formula; system; method; remark; result
gas-phase ion-pair formation e⁻ + Fe(iPr-amd) → Fe⁻ + iPr-amd⁺ (rearranged) + e⁻; iPr-amd: N,N'-diisopropylacetamidinato; B2GP-PLYP-D3(BJ)//ωB97X-D3(BJ); "not checked against measurements; a ground state's spin is unsure"; 0 K thermochemical limit for the reaction 8.22 eV
pair of neutral K and Br atoms in vacuum; energy: CM frame, scattering: classical, potential: repulsive part, state: lowest found; scalar-relativistic r2SCAN; not checked against measurements; "momentum-transfer cross section at 100 eV 4.23 Å²; momentum-transfer cross section at 300 eV 2.44 Å²; momentum-transfer cross section at 1000 eV 1.17 Å²; momentum-transfer cross section at 3000 eV 0.566 Å²"
non-crystalline HfO2 with 6.7 surface OH groups per square nanometer; "reaction O-H* + MoO2Cl2 → O-MoO2Cl* + HCl at a full inhibitor layer of (dimethylamino)trimethylsilane (bound by SiMe3(NMe2) + H* → SiC3H9* + C2H7N; 2.5 per nm²), slab cell with a surface area of 1.19 nm²"; optB88-vdW//r2SCAN+rVV10; "not checked against measurements; one patch of a glass that a learned potential made"; overall reaction energy, separated reactants to separated products -0.36 eV
pair of neutral Fe and As atoms in vacuum; pair energy minus the sum of the isolated-atom energies, lowest state found; scalar-relativistic PBE0; not checked against measurements; "interaction energy at a separation of 1.2 Å 38.64 eV; interaction energy at a separation of 1.3 Å 23.77 eV; interaction energy at a separation of 1.4 Å 14.16 eV; interaction energy at a separation of 1.5 Å 8.103 eV; interaction energy at a separation of 1.6 Å 4.285 eV; interaction energy at a separation of 1.8 Å 0.185 eV"
clean amorphous InGaZnO4; "surface In atom (bonded to 4 O, and to Cl of the adsorbate; 1.0 Å below the adsorbate-free surface's top heavy atom) beside intact adsorbed InCl3, at a coverage of 0.86/nm²"; HSE06 ΔSCF on r2SCAN+rVV10 geometries; "its lab check passed, but had no case like this; one small patch, and a learned potential made the glass; its calibration, in a metal, may not carry over"; In 3d5/2 binding energy (referenced to the vacuum level of the adsorbate-free surface, calibrated to one measured line) 450.51 eV
first transition state in the aqueous cleavage of the Al-N bond of [Al(OH)3-NH2]⁻ (a cluster model of AlN in an alkali) by HF; "3 further explicit waters, etchant at 1 mol/L, a path on which the metal first binds the new group; at this point: Al-F forms"; B3LYP-D4/C-PCM; -; "distance between the central Al and the leaving N 1.978 angstrom; unsigned wavenumber of the imaginary mode 77 cm^-1; bond-forming Al–F distance 2.871 angstrom; angle between the forming bond and the leaving-group bond 180 deg"
gaseous HfF4(NH3); name: amminetetrafluorohafnium; ωB97M-V//ωB97X-D3(BJ); "not checked against measurements; the ion is at best metastable"; anion VDE (anion is a weakly bound complex of fragments) 2.34 eV
the reaction Nb(cyclo[CCHCHCHCH])* → Nb* + cyclo[CCHCHCHCH]* on Si-terminated NbSi2(10-12); -; rev-vdW-DF2; "this method puts whole depositions too far uphill; the surface itself rearranges"; reaction energy E_rxn, non-interacting separate adsorbates 1.46 eV